CuMnIn2Se4 (I-42m); r2SCAN+rVV10; stiffness matrix element C11: 58.7 GPa; stiffness matrix element C12: 40.4 GPa; stiffness matrix element C13: 45.2 GPa; stiffness matrix element C33: 57.3 GPa; stiffness matrix element C44: 11.8 GPa; stiffness matrix element C66: 4.4 GPa
Ca3Cu4Si4 (Immm); r²SCAN; stiffness matrix element C44: 44.1 GPa; stiffness matrix element C55: 56.5 GPa; stiffness matrix element C66: 62.5 GPa